Computed values

Gd2MoO2 (I4/mmm)
functional: GGA-PBEsol
density of states within about 0.2 eV of the Fermi level: 0.721 states/eV per atom
spin polarisation near the Fermi level: -77.61 %
largest spin moment on one atom: 6.804 μB

MoCl3 (Pm-3m), at 1 gigapascals
functional: r²SCAN
density of states within about 0.2 eV of the Fermi level: 1.153 states/eV per atom
mean Fermi velocity: 3.659 10⁵ m/s

FePdS2 (P-6m2), fixed VPdS2 cell
functional: OFR2
density of states within about 0.2 eV of the Fermi level: 0.691 states/eV per atom
mean Fermi velocity: 3.064 10⁵ m/s
spin polarisation near the Fermi level: 14.33 %
largest spin moment on one atom: 2.091 μB

A15 Mo3Si (Pm-3n), under biaxial strain of +3% in the (001) plane
functional: HSE
density of states within about 0.2 eV of the Fermi level: 0.370 states/eV per atom